Crystal, Symmetry, System, Functional, Remark, Result
amorphous InGaZnO4 (cooled at 3 K/ps), -, "O atom (bonded to 3 In and 1 Ga; 2.53 Å from the defect) at an O vacancy holding one H (charge -1; as H on metal; the missing O was bonded to 2 Ga and 1 Zn; nearest metals Zn at 1.4 Å, Ga at 1.4 Å, Ga at 2.0 Å, Zn at 3.4 Å and Zn at 3.7 Å)", DFT-r2SCAN, "such values missed their lab check; a learned potential made the glass; it may ionize in a larger cell; metals trap two of the electrons, and in HSE06 such forms are almost never as stable as charge +1", ¹⁷O NMR quadrupolar coupling parameter C_Q -1.57 MHz; asymmetry parameter η of the electric field gradient tensor 0.87
aqueous cleavage of the Si-Cl bond of Si(OSiH3)3-Cl (a cluster model of SiO2 with leftover Cl) by F⁻, -, "associative pathway, 3 additional explicit waters, etchant concentration 1 mol/L", LC-ωPBE-D3(BJ)/SMD//B3LYP-D4, this method missed its lab check, ΔG of the reactant complex vs. separated reactants (25 °C) 45.2 kJ mol⁻¹; ΔG(separated reactants → intermediate adduct) at 25 °C 10.6 kJ mol⁻¹; ΔG(isolated reactants → transition state 2) for cleavage of the Si–Cl bond at 25 °C 25.2 kJ mol⁻¹; free energy of the product complex with respect to the isolated reactants at 25 °C -36.5 kJ mol⁻¹
Si3Ge (P-4m2) with Al on 4.17% of the Si sites (1.5×10²¹ cm⁻³), -, "ordered alloy, periodic array of neutral dopants, site beside 2 Si and 2 Ge, at the undoped r2SCAN lattice, site symmetry mm2, no spin-orbit coupling", DFT-r2SCAN, "not checked against measurements; another form is close in energy, and other methods may prefer it", Fermi energy below the valence band edge for jellium doping of the pure host to the same hole density 0.428 eV
amorphous hydrogenated silicon nitride (SiN:H) with 20 atomic percent hydrogen (simulation cell Si44N62H26), -, "reaction Si-N + CH3OH → Si-OCH3 + H-N of one molecule with one Si-N bond, attack on Si bonded to 4 N, cleaving one typical 1.76 Å bond to N that links 3 Si, at 120° and 122° to that bond", PBE0-D3(BJ) on r2SCAN+rVV10 geometries, the glass is a bond-switching model; the highest of 2 saddles; the attacked bond doesn't fully break; a higher saddle may lie on the way, calculated Γ-point band gap of the cell at the transition state 6.10 eV
"reaction intermediate of TaI5 + Al(CH3)2Cl → TaClI4 + Al(CH3)2I (ligand exchange, gas phase)", -, "singlet spin state, old bonds retained alongside the new", PBE0-D3(BJ)//ωB97X-D3(BJ), not checked against measurements, ΔH(298 K) relative to separated reactants -89.8 kJ mol⁻¹
bare monoclinic HfO2(001), -, "ordered monolayer of the phosphonic acid C11H25O3P (R-PO(OH)2 → RPO3H* + H*, R = undecyl, H* on a surface anion)", BEEF-vdW on rev-vdW-DF2 geometries, "this kind of calculation missed its lab check; at one density or more, includes a rearrangement of the surface; at one density or more, protons moved, so the layer isn't quite the equation's product", packing density with the lower energy per molecule (2.53 vs. 3.79) 2.53 molecules/nm²
the gas-phase reaction GeCl3(StBu) → GeCl3(SH) + Me2C=CH2, -, -, CCSD(T)//PBE0-D3(BJ), not checked against measurements, one-step enthalpic barrier at 298 K 193.1 kJ mol⁻¹
an isolated pair of neutral Mg and Os atoms, -, "lowest electronic state found, head-on collision, by centre-of-mass energy", scalar-relativistic Hartree-Fock, not checked against measurements, minimum internuclear distance at a collision energy of 300 eV 0.775 Å; minimum internuclear distance at a collision energy of 1000 eV 0.546 Å; minimum internuclear distance at a collision energy of 3000 eV 0.3777 Å
the gas-phase dissociative ionization e⁻ + GaMe2(PH3) → GaMe(PH3)⁺ + CH3 + 2 e⁻, -, -, ωB97M-V//ωB97X-D3(BJ), not checked against measurements, thermochemical threshold E_th(0 K) 8.49 eV
non-crystalline In-Ga oxide of metal composition In:Ga = 1:5, -, "O atom (bonded to 3 Ga; 2.83 Å from the defect) at an O vacancy holding one H (charge -1; as H on metal; the missing O was bonded to 3 Ga; nearest metals Ga at 1.8 Å, Ga at 1.9 Å, Ga at 2.2 Å, Ga at 3.3 Å and Ga at 3.9 Å)", HSE06 on r2SCAN geometries, "such values missed their lab check; a learned potential made the glass; metals trap two of the electrons, and in HSE06 such forms are almost never as stable as charge +1", ¹⁷O NMR quadrupolar coupling parameter C_Q 4.43 MHz
interstitial N2 molecule in a-InGaZnO of composition In:Ga:Zn = 2:3:1, -, "E_F at the CBM, relative to N2 gas", HSE06 (relaxed in HSE06), a learned potential made the glass; not checked against measurements; without dispersion, standard deviation of the formation energy across sites adjacent to voids in charge state 0 0.50 eV
interstitial O in amorphous In-Ga-Zn oxide (In:Ga:Zn = 3:2:1), -, "at a site where it rests at charge 0 as a peroxide ion, with O bonded to Ga at 1.89 Å, Ga at 2.06 Å, and O bonded to Ga at 2.08 Å, In at 2.15 Å, In at 2.34 Å", HISS, "a learned potential made the glass; not checked against measurements, and a related check on crystals missed; a single hole may be bound too weakly; one site in one model", E_c − ε(0/-) 0.82 eV; E_c − ε(-/2-) 1.44 eV; ε(0/-) − E_v 2.67 eV; ε(-/2-) − E_v 2.05 eV
the gas-phase ion-pair formation e⁻ + GaMe3(OMe2) → GaMe3⁻ + Me2O⁺ + e⁻, -, -, B2GP-PLYP-D3(BJ)//ωB97X-D3(BJ), not checked against measurements, thermochemical threshold E_th(0 K) 10.57 eV
gaseous SnMe3Cl, -, name: chlorotrimethyltin, binary-encounter-Bethe (BEB) theory on Hartree-Fock orbitals with an ωB97M-V threshold, not checked against measurements, Maxwellian EII rate coefficient at kT_e = 2 eV 3.8e-16 m³/s; Maxwellian EII rate coefficient at kT_e = 3 eV 3.2e-15 m³/s; Maxwellian EII rate coefficient at kT_e = 5 eV 2.2e-14 m³/s; Maxwellian EII rate coefficient at kT_e = 10 eV 1.1e-13 m³/s
α-cristobalite SiO2(101) slab with single (Q3) silanols at a coverage of 4.9 nm⁻², -, "surface O atom (bonded to Si, and to Sb of the adsorbate; 0.1 Å below the adsorbate-free surface's top heavy atom) beside reacted Sb(NMe2)3 (turned into C6H19N3Sb (with H from the slab, on O)), areal coverage of 0.61 per square nanometer", PBEsol ΔSCF on r2SCAN+rVV10 geometries, "its lab check passed, but had no case like this; other products may be lower; less sure, as electrons probably drifted into a level that the hole pulls down", O 1s core-electron binding energy (CEBE) from the adsorbate-free substrate's vacuum level on a scale anchored to one measured line 535.74 eV; binding energy offset of the oxygen 1s photoemission peak from the substrate's own peak -2.20 eV
gas-phase EI fragmentation pathway PdOF + e⁻ → PdO + F⁺ + 2e⁻, -, -, PBE0-D3(BJ)//ωB97X-D3(BJ), not checked against measurements, thermochemical threshold E_th(0 K) 21.19 eV
the gas-phase ion-pair formation e⁻ + CoMe(CO)3 → CoMe(CO)2⁻ + CO⁺ + e⁻, -, -, ωB97M-V//ωB97X-D3(BJ), not checked against measurements; the double hybrid and the other functionals disagree; a ground state's spin is unsure; spin-contaminated, thermochemical threshold E_th(0 K) 13.90 eV
planar-constrained hexagonal h-GaN with 33.3% of the cations replaced by Gd, -, "zero external stress, random alloy modelled by one Ga32Gd16N48 SQS", r2SCAN+rVV10, -, volume per cation 26.77 Å^3; ratio of lattice constants c/a 1.381
alpha-Al2O3, R-3c, "interstitial Co, net spin 0 μB at charge +3 and 1 μB at charge +2, in a metastable form at charge +2", DFT-r2SCAN, "such barriers missed their lab check, and real ones can be far lower", classical barrier for hole capture at charge state +2 (configuration-coordinate diagram) 0.03 eV; Marcus barrier for hole capture in charge state +2 0.02 eV
polar orthorhombic (Pca21) Hf0.5Zr0.5O2 with Gd on 6.25% of the cation sites and compensating vacancies on 1.56% of the O sites, -, "(111) epitaxial film, +2% biaxial strain, alloy modeled by one Hf15Zr15Gd2O63 SQS", r2SCAN+rVV10, -, effective CN of O 3.3; average length of bonds to O 2.151 Å
gaseous CMe, -, name: methylcarbon, B2GP-PLYP-D3(BJ)//ωB97X-D3(BJ), not checked against measurements, vertical IE 8.78 eV; first adiabatic ionization energy 8.51 eV; vertical EA 0.15 eV; E(neutral) − E(anion) at the anion's equilibrium geometry 0.63 eV
the reaction CH3N(C)CH* → CH3NC* + CH* on Co(0001), -, -, optB88-vdW//rev-vdW-DF2, not checked against measurements, reaction energy with each species adsorbed separately -0.61 eV
"N2 adsorbed on OH-terminated 4H-SiC(0001), with one OH on each top Si atom", -, "not dissociated, surface concentration 1.02E14 cm-2", r2SCAN+rVV10, an idealized termination, E_def(surface) 0.00 eV; adsorbate preparation energy 0.00 eV; interaction energy between the distorted adsorbate and distorted surface -0.11 eV; nonlocal correlation contribution to the adsorption energy (dispersion) -0.08 eV; adsorption ΔZPE 0.01 eV; highest harmonic wavenumber of the adsorbate 2428 cm-1
zinc-blende ZnS, F-43m, "vacancy of S, in its lowest form at each charge", DFT-HSE06, not checked against measurements, "relaxation volume at charge -1, Fermi level at the top of the valence band -23.0 Å^3; defect relaxation volume in charge state -1 at E_F = E_CBM -33.2 Å^3; lowest (most negative or least positive) strain derivative of the formation energy among defect orientations, (001) biaxial tension, charge state -1, Fermi level at the valence band maximum 53 meV/%; largest (most positive) strain derivative of the formation energy among defect orientations, (001) biaxial tension, charge state -1, Fermi level at the valence band maximum 161 meV/%; strain derivative of the defect formation energy for uniaxial stress along [110] (tensile strain positive), charge state -1, E_F at the VBM, minimum over defect orientations 27 meV/%; maximum strain derivative of the defect formation energy over orientations, uniaxial tension along [110], charge state -1, Fermi level at the VBM 82 meV/%"
a-In–Ga–Zn–O with cation ratio In:Ga:Zn = 5:1:3, -, "O atom (bonded to 3 In; to 3 In and 1 Zn without the defect; 3.02 Å from the defect) at interstitial H (charge -1; as a hydroxyl; nearest metals Zn at 2.4 Å, Zn at 2.5 Å, In at 2.5 Å, In at 2.9 Å and In at 3.3 Å)", HSE06 on r2SCAN geometries, "such values missed their lab check; a learned potential made the glass; it may ionize in a larger cell; metals trap two of the electrons, and in HSE06 such forms are almost never as stable as charge +1; includes a lasting rearrangement of the glass", ¹⁷O NMR quadrupolar coupling parameter C_Q 4.98 MHz
an extra Cu atom in amorphous La2Si2O7, -, "charge +1, mean over cells' lowest sites", DFT-r2SCAN, this method missed its lab check; a learned potential made the glass, shortest interatomic distance from Cu 1.82 Å
H3PO4-mediated Si–N bond hydrolysis in Si(NH2)3–NHCH3 (SiCN cluster model) in water, -, "associative pathway, 3 additional explicit waters, etchant concentration 1 mol/L", LC-ωPBE-D3(BJ)/SMD//B3LYP-D4, this method missed its lab check, "ΔG of the reactant complex vs. separated reactants (25 °C) -35.6 kJ mol⁻¹; Gibbs free energy of the first transition state (Si-O bond formation) relative to the separated reactants at 25 °C -7.8 kJ mol⁻¹; Gibbs free energy of the first intermediate (adduct) relative to the separated reactants at 25 °C -39.4 kJ mol⁻¹; Gibbs free energy of TS2 (2 H transfers) relative to the separated reactants at 25 °C -38.8 kJ mol⁻¹; second-intermediate free energy referenced to the free reactants (adduct, 25 °C) -93.3 kJ mol⁻¹; Gibbs free energy change from the isolated reactants to transition state 3 (silicon–nitrogen bond scission) at 25 °C -45.4 kJ mol⁻¹"
tetragonal Al1 N2 Ti1, I4_1/amd, "sodium hopping between interstitial positions, alloy with ordered site occupancies", optB86b-vdW on r2SCAN geometries, "not checked against measurements; a lower, disordered structure isn't counted", "energy barrier for migration parallel to [001] 1.19 eV; migration barrier in all three dimensions 1.31 eV; solution energy at the highest saddle point, relative to bulk Na 10.30 eV; energy of the true interstitial relative to the lowest-energy configuration, in which it occupies a host site 1.00 eV; direct interstitial hopping barrier (no intermediate substitutional configuration) 0.18 eV"
substitutional S on the Ru site of the Σ9(221)[1-10] symmetric tilt grain boundary in CsCl-type RuAl, -, solute concentration per unit boundary area: 1.25 nm⁻², DFT-r2SCAN, -, "minimum S-Ru distance 2.30 Å; minimum S-Al distance 2.38 Å; Bader partial charge on the S solute -1.13 e; grain boundary expansion relative to the clean boundary, measured along the boundary normal 0.07 Å"
tetragonal Al3 Ti1, I4/mmm, "one B atom captured by the Al monovacancy, lowest-energy Al site, B coordinated by 4 Ti and 8 Al", DFT-r2SCAN, "rough, from a coarse k-mesh", defect relaxation volume -10.0 Å^3
2H-WSe2, P6_3/mmc, lithium incorporated on the tungsten sublattice, r2SCAN+rVV10 with HSE06 band edges, a lower state may be missing, ε(0/-) − E_v 0.51 eV; E_c − ε(0/-) 0.99 eV; ε(-/2-) − E_v 0.97 eV; E_c − ε(-/2-) 0.53 eV
the Σ11 (113) twin boundary in B20 CoSi, -, -, LDA + Landauer transport, "the same calculation in r2SCAN missed its lab check on pure metals' clean boundaries; sensitive to the cell, as the crystal has few channels; its magnetic state is unsure", spin-up resistance-area product 65.6 fΩ m²; spin-down resistance-area product 65.6 fΩ m²